Calculated properties

Crystal & Method & Remark & Shortest bond from adsorbate Ni to surface Si [Å] & Shortest bond from adsorbate Ni to surface Ni [Å] & Shortest bond from adsorbate C to surface Ni [Å] & Shortest bond from adsorbate C to surface Si [Å] & Longest C-C bond length within the adsorbate [Å] & Longest Ni-C bond length within the adsorbate [Å] \\
\hline
Ni(CH2CHCH)Cp adsorbed on Ni/Si-terminated NiSi(010) (axes b < a < c) & rev-vdW-DF2 & an adsorbate's ring lies on the surface, and has nearly left its metal & 2.17 & 2.42 & 2.09 & 1.91 & 1.54 & 2.06 \\